MoNiP (P-62m) was studied in DFT (r2SCAN), where its elongation of the Wulff shape equals 1.03, its flatness of the Wulff construction equals 1, its area-weighted mean surface energy from the Wulff construction equals 1.94 J/m2, its formation energy of a 5 nm nanoparticle equals -0.392 eV atom⁻¹ and its sphericity (Wulff construction) equals 0.94. Within r²SCAN+rVV10, SrAl2Ge2 (#164) is found to have an elongation of the Wulff shape of 1.21, a flatness of the Wulff construction of 1, an area-weighted mean surface energy from the Wulff construction of 0.76 J/m2 and a formation energy of a 5 nm nanoparticle of -0.342 eV atom⁻¹. Y2Mo2O7 (Fd-3m) was studied in DFT (r2SCAN), where its elongation of the Wulff shape equals 1, its flatness of the Wulff construction equals 1, its area-weighted mean surface energy from the Wulff construction equals 1.144 J/m2 and its formation energy of a 5 nm nanoparticle equals -2.777 eV atom⁻¹. Within DFT (r2SCAN), TaFeSi (Pnma) is found to have an elongation of the Wulff shape of 1.04, a flatness of the Wulff construction of 1.05, a Wulff area fraction of the main facet family of 38 %, an area-weighted mean surface energy from the Wulff construction of 2.45 J/m2, a formation energy of a 5 nm nanoparticle of -0.260 eV atom⁻¹ and a sphericity (Wulff construction) of 0.94. Within DFT (r2SCAN), UNi2Si3 (#139) is found to have an elongation of the Wulff shape of 1.23, a flatness of the Wulff construction of 1, an area-weighted mean surface energy from the Wulff construction of 1.692 J/m2, a formation energy of a 5 nm nanoparticle of -0.356 eV atom⁻¹ and a sphericity (Wulff construction) of 0.93. Within r²SCAN+rVV10, InAsTe2 (R-3m) is found to have an elongation of the Wulff shape of 1, a flatness of the Wulff construction of 1, an area-weighted mean surface energy from the Wulff construction of 0.35 J/m2, a formation energy of a 5 nm nanoparticle of -0.025 eV atom⁻¹ and a sphericity (Wulff construction) of 0.96. Cu3GeS4 (#121) was studied in r²SCAN+rVV10, where its elongation of the Wulff shape equals 1.04, its flatness of the Wulff construction equals 1, its area-weighted mean surface energy from the Wulff construction equals 0.755 J/m2, its formation energy of a 5 nm nanoparticle equals -0.326 eV atom⁻¹ and its sphericity (Wulff construction) equals 0.96. Within DFT (r2SCAN), Hf11N12 (P-1) is found to have an elongation of the Wulff shape of 1.03, a flatness of the Wulff construction of 1.11, a Wulff area fraction of the main facet family of 36 %, an area-weighted mean surface energy from the Wulff construction of 1.615 J/m2, a formation energy of a 5 nm nanoparticle of -1.735 eV atom⁻¹ and a sphericity (Wulff construction) of 0.82. La2Sn5 (#65) was studied in r²SCAN+rVV10, where its elongation of the Wulff shape equals 1, its flatness of the Wulff construction equals 1.017, its Wulff area fraction of the main facet family equals 43 %, its area-weighted mean surface energy from the Wulff construction equals 0.84 J/m2, its formation energy of a 5 nm nanoparticle equals -0.502 eV atom⁻¹ and its sphericity (Wulff construction) equals 0.94. Within r²SCAN+rVV10, La3AlO (#221) is found to have an elongation of the Wulff shape of 1, a flatness of the Wulff construction of 1, a Wulff area fraction of the main facet family of 44 %, an area-weighted mean surface energy from the Wulff construction of 1.153 J/m2, a formation energy of a 5 nm nanoparticle of -1.257 eV atom⁻¹ and a sphericity (Wulff construction) of 0.95. Within r²SCAN+rVV10, La2Y2O (#123) is found to have an elongation of the Wulff shape of 1.04, a flatness of the Wulff construction of 1, a Wulff area fraction of the main facet family of 30 %, an area-weighted mean surface energy from the Wulff construction of 1.14 J/m2, a formation energy of a 5 nm nanoparticle of -1.023 eV atom⁻¹ and a sphericity (Wulff construction) of 0.96. Within DFT (r2SCAN), TiN is found to have an elongation of the Wulff shape of 1, a flatness of the Wulff construction of 1, an area-weighted mean surface energy from the Wulff construction of 1.516 J/m2 and a formation energy of a 5 nm nanoparticle of -1.809 eV atom⁻¹. ordered Mg0.75Zn0.25Se (#215) was studied in r²SCAN+rVV10, where its elongation of the Wulff shape equals 1, its flatness of the Wulff construction equals 1, its Wulff area fraction of the main facet family equals 100 %, its area-weighted mean surface energy from the Wulff construction equals 0.61 J/m2, its formation energy of a 5 nm nanoparticle equals -1.155 eV atom⁻¹ and its sphericity (Wulff construction) equals 0.905. Within DFT (r2SCAN), NiIr2O6 (P321) is found to have an elongation of the Wulff shape of 1.04, a flatness of the Wulff construction of 1, an area-weighted mean surface energy from the Wulff construction of 1.63 J/m2, a formation energy of a 5 nm nanoparticle of -0.796 eV atom⁻¹ and a sphericity (Wulff construction) of 0.94. TlBiTe2 (#166) was studied in r²SCAN+rVV10, where its elongation of the Wulff shape equals 1, its flatness of the Wulff construction equals 1.197, its Wulff area fraction of the main facet family equals 41 %, its area-weighted mean surface energy from the Wulff construction equals 0.37 J/m2, its formation energy of a 5 nm nanoparticle equals -0.243 eV atom⁻¹ and its sphericity (Wulff construction) equals 0.93. Sr7Mn4O15 (#14) was studied in r²SCAN+U+rVV10, where its elongation of the Wulff shape equals 1.03, its flatness of the Wulff construction equals 1.2, its Wulff area fraction of the main facet family equals 20 %, its area-weighted mean surface energy from the Wulff construction equals 1.36 J/m2, its formation energy of a 5 nm nanoparticle equals -2.586 eV atom⁻¹ and its sphericity (Wulff construction) equals 0.94.